Compound; System; Functional; Remark; Result
HF-mediated scission, with H3O⁺ present, of the Ge-Ge σ bond in GeH(GeH3)(OH)-GeH3 in water (cluster model of germanium); microsolvated by 3 additional H2O, c(preassociated etchant) = 1 mol/L, associative path; r2SCAN-D4/SMD//B3LYP-D4; this method missed its lab check; "ΔG(separated reactants → reactant complex) at 25 °C 9.8 kJ/mol; relative Gibbs energy of TS1 (Ge-F bond forming and H transfer, 25 °C, separated reactants taken as zero) 18.4 kJ/mol; free energy of intermediate 1 (adduct) at 25 °C with respect to the separated reactants 12.2 kJ/mol; Gibbs free energy of TS2 (Ge–Ge bond cleavage) relative to the separated reactants at 25 °C 143.5 kJ/mol; ΔG of the second intermediate vs. separated reactants (bond broken, new group bound to the center, 25 °C) 137.1 kJ/mol; ΔG of the product complex vs. separated reactants (25 °C) -0.2 kJ/mol"
Cd-doped layered hexagonal ZnO (8.33% of cation sites, layers held flat); lattice-matched in plane to wurtzite (0001), biaxially strained by -1%, one SQS supercell (Zn44Cd4O48); r2SCAN+rVV10; not checked against measurements; energy referenced to the wurtzite film 288.1 meV per formula unit